r²SCAN-D4//ωB97X-D3(BJ) predicts that the gas-phase ligand exchange NiH(tmeda)Cl + BH3 → NiH2(tmeda) + BH2Cl (tmeda: tetramethylethylenediamine) (remark: not checked against measurements; a ground state's spin is unsure) has a ΔH_TS (T = 298 K, triplet, step 1/2, rel. to separated reactants) of -4.6 kJ mol⁻¹.

r²SCAN-D4//ωB97X-D3(BJ) gives the gas-phase reaction Ru(C2H5)Cp(CO)2 + C6H5OH → Ru(OC6H5)Cp(CO)2 + C2H6 (second reactant: a molecular model of a phenolic hydroxyl; surface modeled: an oxidised carbon mask, or a resist) (remark: not checked against measurements) a 298 K enthalpy of the transition structure for elementary step 2 of 2 on the singlet PES relative to infinitely separated reactants of 91.0 kJ mol⁻¹.

PW6B95-D3(BJ)//ωB97X-D3(BJ) gives the gas-phase protolysis Pt(OH)F5 + H2O → Pt(OH)2F4 + HF (remark: the same calculation in ωB97M-V missed its lab check on activation energies; strong spin-orbit coupling is left out) a ΔH_TS (T = 298 K, triplet, step 2/2, rel. to separated reactants) of 42.5 kJ mol⁻¹.

PW6B95-D3(BJ)//ωB97X-D3(BJ) gives the gas-phase ligand exchange Sc(Me-amd)Cp2 + SiH3N(CH3)2 → Sc(N(CH3)2)Cp2 + SiH3N(C(CH3)(NCH3))(CH3) (Me-amd: N,N'-dimethylacetamidinate) (remark: not checked against measurements) a 298 K enthalpy of the transition structure for elementary step 1 of 2 on the singlet PES relative to infinitely separated reactants of 23.5 kJ mol⁻¹.

ωB97M-V//ωB97X-D3(BJ) predicts that the vapor-phase ligand metathesis of VCl4 with Al(C2H5)3 giving V(C2H5)Cl3 and Al(C2H5)2Cl (remark: not checked against measurements; part of the path wasn't followed, so the barrier may be higher) has a transition-state enthalpy at 298 K (relative to the separated reactants, doublet path) of -21.7 kJ/mol.

ωB97M-V//ωB97X-D3(BJ) predicts that the gas-phase silylation Rh(Me-amd)(CO)2 + Si2H6 → Rh(SiH3)(CO)2 + SiH3N(C(CH3)(NCH3))(CH3) (Me-amd: N,N'-dimethylacetamidinate) (remark: not checked against measurements) has a 298 K enthalpy of the transition structure for elementary step 2 of 2 on the singlet PES relative to infinitely separated reactants of -22.3 kJ mol⁻¹.

ωB97M-V//ωB97X-D3(BJ) gives the gas-phase ligand exchange Ir(EtCp)(CO)2 + AlCl3 → IrCl(CO)2 + Al(EtCp)Cl2 (remark: not checked against measurements) a 298 K enthalpy of the transition structure for elementary step 2 of 2 on the singlet PES relative to infinitely separated reactants of 26.4 kJ mol⁻¹.

PW6B95-D3(BJ)//ωB97X-D3(BJ) gives the vapor-phase ligand metathesis of HfI4 with BCl3 giving HfClI3 and BCl2I (remark: not checked against measurements) a 298 K enthalpy of the transition structure for elementary step 2 of 2 on the singlet PES relative to infinitely separated reactants of 21.6 kJ mol⁻¹.

ωB97M-V//ωB97X-D3(BJ) predicts that the gas-phase reaction Hf(CH3O)(MeCp)2(CH3) + HOSiH2OSiH2OH → Hf(OSiH2OSiH2OH)(CH3O)(MeCp)(CH3) + MeCpH (path: direct proton transfer from the second OH; second reactant: a molecular model of a pair of neighbouring silanols; surface modeled: silica; MeCpH: 1-methylcyclopentadiene) (remark: not checked against measurements; part of the path wasn't followed, so the barrier may be higher) has a 298 K enthalpy of the transition structure for elementary step 2 of 2 on the singlet PES relative to infinitely separated reactants of 13.7 kJ mol⁻¹.

ωB97M-V//ωB97X-D3(BJ) gives the gas-phase silylation Ni(CH2CHCH2)Cp + Si2Cl6 → Ni(SiCl3)Cp + SiCl3CH2CHCH2 (remark: not checked against measurements; a far lower saddle may exist) a 298 K enthalpy of the transition structure for elementary step 2 of 2 on the singlet PES relative to infinitely separated reactants of 19.7 kJ mol⁻¹.

ωB97M-V//ωB97X-D3(BJ) predicts that the gas-phase ligand exchange Pt(acac)2 + SiCl4 → Pt(acac)Cl + SiCl3OC(CH3)(CHC(CH3)(O)) (acac: acetylacetonate) (remark: not checked against measurements) has a 298 K enthalpy of the transition structure for elementary step 2 of 2 on the singlet PES relative to infinitely separated reactants of 68.6 kJ mol⁻¹.

ωB97M-V//ωB97X-D3(BJ) gives the protolytic elimination of HCl from IrCl3 + N2H4 to form Ir(NH2NH)Cl2 in the gas phase (remark: this method missed its lab check on activation energies; strong spin-orbit coupling is left out) a ΔH_TS (T = 298 K, triplet, step 1/2, rel. to separated reactants) of -58.0 kJ mol⁻¹.

ωB97M-V//ωB97X-D3(BJ) predicts that the gas-phase ligand exchange Mo(CH3)3F3 + Al(CH3)3 → Mo(CH3)4F2 + Al(CH3)2F (remark: not checked against measurements) has a 298 K enthalpy of the transition structure for elementary step 2 of 2 on the singlet PES relative to infinitely separated reactants of -88.2 kJ mol⁻¹.

ωB97M-V//ωB97X-D3(BJ) gives the gas-phase silylation Ir(hfac)(CO)2 + Si2H6 → Ir(SiH3)(CO)2 + SiH3OC(CF3)(CHC(CF3)(O)) (hfac: hexafluoroacetylacetonate) (remark: not checked against measurements) a 298 K enthalpy of the transition structure for elementary step 1 of 2 on the singlet PES relative to infinitely separated reactants of 69.8 kJ mol⁻¹.

ωB97M-V//ωB97X-D3(BJ) gives the gas-phase ligand exchange MoO2I2 + Al(N(CH3)2)3 → MoO2(N(CH3)2)I + Al(N(CH3)2)2I (remark: not checked against measurements) a 298 K enthalpy of the transition structure for elementary step 2 of 2 on the singlet PES relative to infinitely separated reactants of -108.5 kJ mol⁻¹.

r²SCAN-D4//ωB97X-D3(BJ) predicts that the vapor-phase ligand metathesis of HfF4 with BCl3 giving HfClF3 and BCl2F (remark: not checked against measurements) has a 298 K enthalpy of the transition structure for elementary step 1 of 2 on the singlet PES relative to infinitely separated reactants of -13.4 kJ mol⁻¹.

r²SCAN-D4//ωB97X-D3(BJ) gives the gas-phase silylation Ir(Me-amd)(CO)2 + Si2H6 → Ir(SiH3)(CO)2 + SiH3N(C(CH3)(NCH3))(CH3) (Me-amd: N,N'-dimethylacetamidinate) (remark: not checked against measurements) a 298 K enthalpy of the transition structure for elementary step 1 of 2 on the singlet PES relative to infinitely separated reactants of 34.6 kJ mol⁻¹.

PBE0-D3(BJ)//ωB97X-D3(BJ) predicts that the gas-phase protolysis Ru(Me-amd)2(CO)2 + HCl → Ru(Me-amd)Cl(CO)2 + HMe-amd (HMe-amd: N,N'-dimethylacetamidine, Me-amd: N,N'-dimethylacetamidinate) (remark: the same calculation in ωB97M-V missed its lab check on activation energies; DFT didn't confirm the whole path) has a 298 K enthalpy of the transition structure for elementary step 2 of 2 on the singlet PES relative to infinitely separated reactants of -23.3 kJ mol⁻¹.

ωB97M-V//ωB97X-D3(BJ) predicts that the insertion reaction MoO2Cl2 + GeH2 → MoO2(GeH2Cl)Cl in the gas phase (remark: this method missed its lab check on activation energies) has a 298 K enthalpy of the transition structure for elementary step 2 of 2 on the singlet PES relative to infinitely separated reactants of -127.0 kJ mol⁻¹.

PBE0-D3(BJ)//ωB97X-D3(BJ) predicts that the gas-phase ligand exchange Sc(Me-amd)Cp2 + Si2H6 → ScHCp2 + CH3NC(CH3)N(CH3)SiH2SiH3 (Me-amd: N,N'-dimethylacetamidinate) (remark: not checked against measurements) has a 298 K enthalpy of the transition structure for elementary step 2 of 2 on the singlet PES relative to infinitely separated reactants of 48.9 kJ mol⁻¹.

PBE0-D3(BJ)//ωB97X-D3(BJ) (ωB97X-V for some structures) predicts that the gas-phase oxidative addition MoI4 + Si2H6 → Mo(SiH3)2I4 (remark: the same calculation in ωB97M-V missed its lab check on activation energies; DFT didn't confirm the whole path; spin-contaminated) has a 298 K enthalpy of the transition structure for elementary step 1 of 2 on the singlet PES relative to infinitely separated reactants of 15.7 kJ mol⁻¹.

PBE0-D3(BJ)//ωB97X-D3(BJ) predicts that the gas-phase ligand exchange Co(CH2CHCH2)(CO)3 + SiCl4 → CoCl(CO)3 + SiCl3CH2CHCH2 (remark: not checked against measurements) has a 298 K enthalpy of the transition structure for elementary step 1 of 2 on the singlet PES relative to infinitely separated reactants of 159.9 kJ mol⁻¹.

ωB97M-V//ωB97X-D3(BJ) gives the vapor-phase ligand metathesis of Ta(CH3)3Cl2 with Ga(CH3)3 giving Ta(CH3)4Cl and Ga(CH3)2Cl (remark: not checked against measurements; a lower saddle may exist) a 298 K enthalpy of the transition structure for elementary step 1 of 2 on the singlet PES relative to infinitely separated reactants of 6.0 kJ mol⁻¹.

ωB97M-V//ωB97X-D3(BJ) predicts that the gas-phase ligand exchange TaI5 + BCl3 → TaClI4 + BCl2I (remark: not checked against measurements) has a 298 K enthalpy of the transition structure for elementary step 2 of 2 on the singlet PES relative to infinitely separated reactants of 13.2 kJ mol⁻¹.